Computed values

The Nb_Hf–O_i center in monoclinic HfO2 (charge -2, spin 1/2, about C1 symmetry, nucleus: Hf with 7 O at 2.03 to 2.33 Å, 3.41 Å from the atom with the most spin) was studied in PBEsol on HSE06 geometries, where its net spin on the atom (in its Voronoi cell) equals 0.006 electrons.
Within PBEsol on HSE06 geometries, the Mg_In–N_O center in bixbyite In2O3 (charge +1, spin 1/2, on the In site with 6 O at a mean 2.19 Å, about C1 symmetry, nucleus: In with 5 O at 2.12 to 2.24 Å and 1 N at 2.29 Å, 2.29 Å from the atom with the most spin) is found to have a net spin on the atom (in its Voronoi cell) of -0.001 electrons.
Within r2SCAN on HSE06 geometries, the V_Ge–F_i center in Ge (at the measured lattice, charge -1, spin 1, about Cs symmetry, nucleus: Ge with 4 Ge at 2.45 to 2.53 Å, 4.39 Å from the atom with the most spin, mean of 2 alike) (remark: the ground state is unsure; probably depends on the cell's size) is found to have a net spin on the atom (in its Voronoi cell) of 0.057 electrons.
Al on B's site next to N on B's site in h-BN (P63/mmc) (at the measured lattice, charge +1, spin 1/2, about C1 symmetry, nucleus: Al with 4 N at 1.74 to 2.04 Å, part of the defect, 2.75 Å from the atom with the most spin) was studied in DFT-HSE06, where its net spin on the atom (in its Voronoi cell) equals 0.014 electrons, its net s spin on the atom (in its PAW sphere) equals 0.001 electrons, its net p spin on the atom (in its PAW sphere) equals 0.003 electrons and its net d spin on the atom (in its PAW sphere) equals 0.003 electrons.
Within PBEsol on HSE06 geometries, the Cl_O–Y_Al center in α-Al2O3 (R-3c, rhombohedral) (charge 0, spin 1/2, about C1 symmetry, nucleus: Al with 6 O at 1.83 to 2.02 Å, 2.89 Å from the atom with the most spin) (remark: this charge is never the stable one) is found to have a net spin on the atom (in its Voronoi cell) of 0.009 electrons.
Within DD-PBE0 on HSE06 geometries, In_P in InP (charge +1, spin 3/2, about Td symmetry, nucleus: In with 3 P at 2.54 Å and 1 In at 2.84 Å, 2.84 Å from the atom with the most spin, mean of 4 alike) is found to have a net spin on the atom (in its Voronoi cell) of 0.209 electrons.
Within DFT-HSE06, the Hf_Y–H_i center in cubic Y2O3 (charge -1, spin 1/2, on the Y site with 6 O at a mean 2.28 Å, about C1 symmetry, nucleus: Y with 6 O at 2.24 to 2.39 Å, 3.81 Å from the atom with the most spin) is found to have a net spin on the atom (in its Voronoi cell) of 0.131 electrons, a net s spin on the atom (in its PAW sphere) of 0.005 electrons, a net p spin on the atom (in its PAW sphere) of 0.020 electrons, a net d spin on the atom (in its PAW sphere) of 0.060 electrons and a net f spin on the atom (in its PAW sphere) of 0.004 electrons.
Ru on Ti's site in rutile TiO2 (P42/mnm) (charge 0, spin 1, about D2h symmetry, nucleus: Ti with 6 O at 1.91 to 1.99 Å, 2.93 Å from the atom with the most spin, mean of 2 alike) was studied in DFT-HSE06, where its net spin on the atom (in its Voronoi cell) equals -0.003 electrons and its net d spin on the atom (in its PAW sphere) equals -0.002 electrons.
Within DD-PBE0 on HSE06 geometries, Os on Ga's site in zinc-blende GaAs (F-43m) (charge 0, spin 1/2, about C3v symmetry, nucleus: Os with 4 As at 2.38 to 2.40 Å, part of the defect and with the most spin) (remark: sensitive to the k-mesh) is found to have a net spin on the atom (in its Voronoi cell) of 0.468 electrons.
The Mg_Si–P_Si center in 4H-SiC (4H polytype, charge 0, spin 1/2, on the quasi-cubic site of Si and the quasi-cubic site of Si, about C1 symmetry, nucleus: P with 4 C at 1.74 to 1.84 Å, part of the defect, 3.79 Å from the atom with the most spin) was studied in PBEsol on HSE06 geometries, where its net spin on the atom (in its Voronoi cell) equals 0.001 electrons.
Within PBEsol on HSE06 geometries, Bi on Si's site next to Pt on Si's site in diamond cubic Si (Fd-3m) (charge 0, spin 1/2, about Cs symmetry, nucleus: Si with 3 Si at 2.32 to 2.35 Å and 1 Pt at 2.33 Å, 2.33 Å from the atom with the most spin) (remark: the ground state is unsure) is found to have a net spin on the atom (in its Voronoi cell) of 0.048 electrons.
S_Si in zinc-blende SiGe (F-43m, cubic) (an ordered alloy, charge +1, spin 1/2, about Td symmetry, nucleus: Ge with 3 Si at 2.39 Å and 1 S at 2.51 Å, with the most spin, mean of 4 alike) was studied in DFT-HSE06, where its net spin on the atom (in its Voronoi cell) equals 0.121 electrons, its net s spin on the atom (in its PAW sphere) equals 0.006 electrons and its net p spin on the atom (in its PAW sphere) equals 0.057 electrons.
Tc_Sn in rutile SnO2 (charge 0, spin 3/2, about D2h symmetry, nucleus: Sn with 6 O at 2.06 to 2.07 Å, 3.19 Å from the atom with the most spin, mean of 2 alike) was studied in DD-PBE0 on HSE06 geometries, where its net spin on the atom (in its Voronoi cell) equals 0.011 electrons.
Within PBEsol on HSE06 geometries, Zn_La in hexagonal La2O3 (P-3m1, trigonal) (charge +2, spin 3/2, about C3v symmetry, nucleus: La with 7 O at 2.34 to 2.76 Å, 2.75 Å from the atom with the most spin, mean of 3 alike) (remark: a lower, rearranged state exists; the ground state is unsure) is found to have a net spin on the atom (in its Voronoi cell) of -0.010 electrons.
Within r2SCAN on HSE06 geometries, F on O's site next to Y on Zr's site in HfZrO4 (Pc) (polar orthorhombic phase, Hf and Zr in alternate (001) planes, charge -1, spin 1/2, on the O site with 1 Hf and 2 Zr at a mean 2.11 Å, about C1 symmetry, nucleus: Hf with 7 O at 2.06 to 2.23 Å, 3.39 Å from the atom with the most spin) (remark: this charge is never the stable one) is found to have a net spin on the atom (in its Voronoi cell) of 0.023 electrons.
Mg on Ga's site next to Sn on Ga's site in beta-Ga2O3 (C2/m) (charge +1, spin 1/2, on the Ga site with 6 O at a mean 2.00 Å and the Ga site with 6 O at a mean 2.00 Å, about C1 symmetry, nucleus: Sn with 6 O at 1.99 to 2.11 Å, part of the defect, 4.82 Å from the atom with the most spin) was studied in PBEsol on HSE06 geometries, where its net spin on the atom (in its Voronoi cell) equals 0.000 electrons.
Within DD-PBE0 on HSE06 geometries, Zr on Si's site next to interstitial Li in α-quartz SiO2 (P3221) (charge 0, spin 1/2, about C2 symmetry, nucleus: Zr with 4 O at 1.95 to 2.08 Å, part of the defect and with the most spin) is found to have a net spin on the atom (in its Voronoi cell) of 0.721 electrons.
Within PBEsol on HSE06 geometries, the B_Si–B_Si center in HfSiO4 (I4_1/amd, tetragonal) (charge -1, spin 1/2, about C1 symmetry, nucleus: Hf with 8 O at 2.08 to 2.37 Å, 2.32 Å from the atom with the most spin) (remark: this charge is never the stable one) is found to have a net spin on the atom (in its Voronoi cell) of -0.010 electrons.
The S_O–S_O center in ZnO (charge +1, spin 1/2, about Cs symmetry, nucleus: Zn with 2 O at 1.89 Å and 2 S at 2.27 Å, 2.27 Å from the atom with the most spin) was studied in r2SCAN on HSE06 geometries (remark: this charge is never the stable one), where its net spin on the atom (in its Voronoi cell) equals 0.026 electrons.
Within DFT-HSE06, the O_P–V_Ga center in GaP (charge -1, spin 1/2, about C1 symmetry, nucleus: P with 3 Ga at 2.32 to 2.36 Å, 3.44 Å from the atom with the most spin) is found to have a net spin on the atom (in its Voronoi cell) of 0.267 electrons, a net s spin on the atom (in its PAW sphere) of 0.024 electrons and a net p spin on the atom (in its PAW sphere) of 0.142 electrons.
F on O's site next to interstitial H in ZrSiO4 (I41/amd) (charge +1, spin 1/2, about C1 symmetry, nucleus: Zr with 7 O at 2.12 to 2.49 Å and 1 F at 2.35 Å, with the most spin) was studied in r2SCAN on HSE06 geometries (remark: this charge is never the stable one), where its net spin on the atom (in its Voronoi cell) equals 0.660 electrons.
Within r2SCAN on HSE06 geometries, Fe on Zr's site in monoclinic ZrO2 (P21/c) (charge -2, spin 2, about C1 symmetry, nucleus: Fe with 6 O at 2.09 to 2.34 Å, part of the defect and with the most spin) is found to have a net spin on the atom (in its Voronoi cell) of 3.699 electrons.
Within PBEsol on HSE06 geometries, Pt_Ti in tetragonal SrTiO3 (I4/mcm, tetragonal) (charge -1, spin 1/2, about C1 symmetry, nucleus: Ti with 6 O at 1.81 to 2.06 Å, 3.94 Å from the atom with the most spin) (remark: some of the distortion may be the host's own) is found to have a net spin on the atom (in its Voronoi cell) of 0.063 electrons.
The Hf_Al–N_i center in AlN (charge +1, spin 1/2, about C1 symmetry, nucleus: Hf with 6 N at 2.02 to 2.68 Å, part of the defect, 2.05 Å from the atom with the most spin) was studied in DFT-HSE06, where its net spin on the atom (in its Voronoi cell) equals -0.011 electrons, its net s spin on the atom (in its PAW sphere) equals -0.001 electrons and its net d spin on the atom (in its PAW sphere) equals -0.015 electrons.